Q: What does HSE06 give for Li2AgAuSb4 (space group P1)?
A: The calculated band gap is 0.00 eV.

Q: What does r2SCAN-L give for rhombohedral In$_3$GaSe$_4$ (space group No. 160) (+1% biaxial strain in the (0001) plane)?
A: The calculated band gap is 0.57 eV.

Task: estimate the vdW-DF2 result for monoclinic Ta$_7$NbC$_4$ (space group No. 6).
Answer: density of states within about 0.4 eV of the Fermi level 0.290 states/eV per atom

Q: What does r2SCAN give for tetragonal Fe$_2$Rh$_5$Pt (space group No. 139)?
A: The volume is 13.7 Å³/atom.

Q: What does r2SCAN give for tetragonal LaNiNb$_2$O$_7$Cl (space group No. 123)?
A: The density is 5.004 g/cm³, the mean distance to the nearest neighbour is 2.048 Å, the lattice constant a is 3.851 Å, the lattice constant c is 11.88 Å and the mean distance from the Ni site to its 2 nearest neighbours is 1.866 Å.

Q: What does r2SCAN give for orthorhombic HfTi$_3$Mo$_2$Ge$_4$ (space group No. 38) (on the lattice of HfZr3Mo2Ge4)?
A: The calculated band gap is 0.00 eV.

Task: estimate the MACE-MPA-0 (machine-learned potential) result for tetragonal Fe$_3$Co$_3$Pd$_2$ (space group No. 99) (at 3 GPa).
Answer: volume 12.5 Å³/atom

Q: What does r2SCAN give for orthorhombic VSi$_2$C$_3$ (space group No. 36) (Cmc21 order with 33% unlike pairs)?
A: The density of states within about 0.4 eV of the Fermi level is 0.288 states/eV per atom and the energy relative to the Cmc21 order with 44% unlike pairs is -37.22 meV/atom.

Task: estimate the r2SCAN result for SrCd2As2 (space group P-3m1).
Answer: elastic constant C33 87.40 GPa, elastic constant C44 27.91 GPa, Poisson's ratio (Hill average) 0.251, longitudinal speed of sound in a polycrystal 4.020 km/s, transverse speed of sound in a polycrystal 2.319 km/s and elastic Debye temperature 259.0 K

Q: What does HISS+SOC give for C4H9Cl2F3O3PSeSb (space group P21/c)?
A: The calculated smallest direct gap is 5.020 eV and the hole mass (harmonic mean over directions) is 3.201 m_e.

Task: estimate the rSCAN result for Ag2AlGaSSe3 (space group P1) (remark: doubtful: it includes the strain energy of another functional's geometry).
Answer: formation energy -0.68 eV/atom

Q: What does SOGGA give for NbW2Mo4 (space group C2/m)?
A: The density of states within about 0.2 eV of the Fermi level is 0.480 states/eV per atom.

Q: What does PBEsol+SOC give for CrGaAl2 (space group I4/mmm)?
A: The density of states within about 0.4 eV of the Fermi level is 0.361 states/eV per atom, the largest spin moment on one atom is 1.625 μB and the largest orbital moment on one atom, in size is 0.011 μB.

Task: estimate the r2SCAN result for monoclinic Mg$_2$AgAu$_3$Cd$_{10}$ (space group No. 8).
Answer: formation energy -0.15 eV/atom

Task: estimate the MACE-MPA-0 (machine-learned potential) result for FeIn2S4 (space group I-4).
Answer: formation energy -0.46 eV/atom

Q: What does r2SCAN give for orthorhombic V$_3$Ni$_2$GeSi$_4$ (space group No. 38)?
A: The density of states within about 0.2 eV of the Fermi level is 0.586 states/eV per atom.

Task: estimate the PBEsol result for CdHg3Mg4S2Se6 (space group Cm).
Answer: volume 26.6 Å³/atom

Q: What does MACE-MPA-0 (machine-learned potential) give for CaCoNiSi2 (space group P42/mmc)?
A: The elastic constant C44 is 62.59 GPa, the Poisson's ratio (Hill average) is 0.256, the longitudinal speed of sound in a polycrystal is 6.114 km/s, the transverse speed of sound in a polycrystal is 3.503 km/s and the elastic Debye temperature is 467.3 K.

Task: estimate the optPBE-vdW result for rhombohedral InBiS$_2$ (space group No. 166) (+1.6% biaxial strain in the (0001) plane).
Answer: volume 27.4 Å³/atom

Task: estimate the rVV10 result for monoclinic C$_{12}$H$_{14}$N$_2$O$_2$Te$_4$ (space group No. 14).
Answer: lowest optical phonon at the zone centre (negative if imaginary) 20.77 cm⁻¹

Q: What does r2SCAN give for USbS (space group I4/mmm)?
A: The net magnetic moment is 0.90 μB/atom.

Task: estimate the r2SCAN result for rhombohedral PbMgSSe (space group No. 166).
Answer: volume 23.4 Å³/atom

Q: What does HSE06 give for monoclinic RhCuAl$_4$ (space group No. 12)?
A: The formation energy is -0.50 eV/atom.

Q: What does MACE-MPA-0 (machine-learned potential) give for tetragonal Ca$_2$NiCd$_3$Ga$_4$ (space group No. 115)?
A: The volume is 22.0 Å³/atom.